Within r2SCAN ΔSCF on r2SCAN+rVV10 geometries, an N atom (in C8H24N4Ta; bonded to 2 C and Ta; N-C 1.45 Å, N-Ta 1.95 Å) of the adsorbed product of the step Ge-H* + Ta(NMe2)5 → Ge-Ta(NMe2)4* + HNMe2 on Ge(100)-(2×1), with one H on each dimer atom (coverage 0.78 per nm²) (remark: not checked against measurements; the product may have lower forms; less sure, as electrons probably drifted into a level that the hole pulls down) is found to have a shift of the N 1s binding energy relative to N bonded to 2 C and Ta in gaseous Ta(NMe2)5, mean over 5 alike atoms of 0.74 eV and a relaxation contribution to the N 1s BE shift relative to N bonded to 2 C and Ta in the free Ta(NMe2)5 molecule, a mean over 5 such atoms of -1.44 eV.
Within TASK, In substituting for As near the interface between HfO₂ and In-terminated InAs(001) (1.1 Å into the InAs from interface 2, the lower cation-terminated (001) face of InAs against HfO2, at a site bonded to 4 In) (remark: one site in one model; the same calculation in HSE06 missed its lab check) is found to have a 0/-1 trap level above the InAs valence band edge of 0.55 eV.
A C atom (bonded to 2 H, C and S) of intact adsorbed EtSH on bare a-Al₂O₃ (adsorption density 0.90 nm⁻²) was studied in r2SCAN on r2SCAN+rVV10 geometries (remark: one small patch, and a learned potential made the glass; at best metastable, as a reacted form is lower), where its net Bader charge of the carbon atom in the ground state equals -0.10 e, its q_Bader(C) with the core hole (hole charge included) equals -1.09 e and its screening electrons gained by the adsorbate with the core hole (Bader count, which overstates charge transfer) equals 0.13.
The beryllium-hydrogen pair (Be(Al)–Hᵢ) in aluminium nitride (charge 0, atom: N with 1 H at 1.02 Å and 3 Al at 1.89 Å, 1.0 Å from the defect) was studied in r2SCAN ΔSCF (remark: such values missed their lab check), where its EB(N 1s) − EB(N 1s, perfect crystal) equals 1.00 eV, its initial-state component of the nitrogen 1s XPS chemical shift, referenced to the defect-free host equals 0.63 eV and its final-state relaxation contribution to the N 1s BE shift from the perfect-lattice value equals 0.37 eV.
The band of the symmetric N-C stretch of CH3 bonded to N (the lower in wavenumber of 2 such; one mode per cell) at the reacting site after the step N-H* + Hf(NMe2)4 → N-Hf(NMe2)3* + HNMe2 on amorphous Si3N4 with 4.3 NH2 and 4.3 NH per nm² (1.2 nm² cell) was studied in r2SCAN+rVV10 (remark: not checked against measurements; one small patch, and a learned potential made the glass; the product may have lower forms), where its integrated IR absorption intensity per cell, polarised along the surface normal equals 2.7 km/mol.
an excess sulfur atom in a-Ti₃₅Si₂₂N₄₃ (one periodic cell, bottleneck saddle of the easiest infinite path, local environment N (1.95 Å), Ti (2.35, 2.46, 2.48, 2.50, 2.93 Å), ZPE-uncorrected) was studied in r2SCAN meta-GGA (remark: not checked against measurements; the glass itself settled at a site, which makes this unsure; the glass itself settled at a saddle, which makes this unsure; a most stable site has a host atom moved to another place, and a lower one may have been missed; for H in metallic glasses such barriers are mostly above the measured ones; a learned potential made the glass), where its diffusion activation energy equals 3.10 eV.
Within rev-vdW-DF2, the reaction SiCl₃F* → SiCl₂F* + Cl* on Si-terminated ZrSi₂(021) (axes c < a < b) (remark: not checked against measurements) is found to have a ΔE of reaction with adsorbates at infinite separation of -1.59 eV.
Al occupying W sites at the coincidence-lattice interface of tetragonal WSi₂(110) against N-terminated TiN(111) (1 solute per 0.71 nm², 4:9 surface unit cell match, twist angle 0.2°, TiN strain 1.2% and 0.4%) was studied in RPBE (remark: the same calculation in r2SCAN missed its lab check; an idealized interface, with no sites tried inside the TiN; the fracture surfaces are metastable), where its Rice-Wang change in work of separation per solute atom, solute on the WSi₂ fracture surface (negative if embrittling) equals -0.33 eV.
an adsorbed Fe monomer on ML 1T-PtSe₂ was studied in DFT (PBEsol) (remark: the same calculation in r2SCAN+rVV10 missed its lab check on barriers), where its lowest hopping diffusion barrier equals 0.638 eV.
Within RPBE//rev-vdW-DF2, ligand loss from adsorbed Al(N(CH₃)₂) yielding one Al adatom and adsorbed N(CH₃)₂ on Al-terminated NiAl(100) (remark: this method puts whole depositions too far uphill) is found to have a ΔE of reaction with adsorbates at infinite separation of -0.48 eV.
Within ωB97X-D3(BJ), gaseous W(C2Me2)(CO)5⁺ (doublet, cation of: (2-butyne)pentacarbonyltungsten) is found to have a minimum center–ligand bond length r(W–C) of 2.087 angstrom, a longest center-to-ligand W–C distance of 2.158 angstrom, a smallest angle subtended at tungsten by two bonded carbon atoms of 86 degrees, a largest carbon–tungsten–carbon bond angle of 179 degrees, a smallest C-W-C2Me2 angle of 90 degrees and a largest C-W-C2Me2 angle of 180 degrees.
Within DD-RSH-CAM, molybdenum at an interstitial site in triclinic Ge4 S3 Se1 (space group P1̄, no. 2) (alloy with an ordered atomic arrangement) is found to have a d_min(Mo–S), q = +4 of 2.42 angstrom, a d_min(Mo–S), q = +3 of 2.43 angstrom, a d_min(Mo–Ge), q = +2 of 2.45 angstrom, a d_min(Mo–Ge), q = 0 of 2.40 angstrom, a d_min(Mo–Ge), q = -2 of 2.46 angstrom and a d_min(Mo–S), q = -4 of 2.39 angstrom.